Compound	Space group	Theory	Computed energy band gap [eV]	experiment
Te	P3121	HSE06	1.0	band gap 0.33 eV (298 K)